| Formula | Space group | System | Functional | Remark | Highest zone-center phonon [cm-1] |
|---|---|---|---|---|---|
| NiCu3 | Pmmm | - | r²SCAN | without LO-TO splitting | 273 |
| LaNiO₄ | No. 2 | -2% axial strain in the [001] direction | PET-OMat-S (machine-learned potential) | without LO-TO splitting | 819 |
| TiSiC₂ | No. 160 | under biaxial strain of +2% in the (0001) plane, other dimensions fixed | GGA-PBEsol | without LO-TO splitting | 779 |
| Ti₃WN₂ | No. 44 | - | GGA-PBEsol | without LO-TO splitting | 682 |
| ScInAlN₃ | No. 164 | - | PET-OMAD-S (machine-learned potential) | without LO-TO splitting | 683 |
| Rb₂AuI | No. 166 | - | r²SCAN | without LO-TO splitting | 86 |
| chalcopyrite CdSiAs₂ | - | +1.5% shear, axes [110] and [001] | r²SCAN | without LO-TO splitting | 386 |
| blue gold (AuIn₂) | - | - | CHGNet 0.3.0 (machine-learned potential) | without LO-TO splitting | 66 |
| YCo₂Ag | No. 123 | constrained to the ScCo₂Ag lattice | MACE-MPA-0 (machine-learned potential) | without LO-TO splitting | 260 |
| GaAsO3 | R3m | - | PET-MAD-S 1.6 (machine-learned potential) | without LO-TO splitting | 768 |
| SrAuIn₂Ge | No. 107 | -0.5% axial strain in the [110] direction | r²SCAN | without LO-TO splitting | 199 |
| LaZnGe | P6/mmm | - | MACE-MPA-0 (machine-learned potential) | without LO-TO splitting | 184 |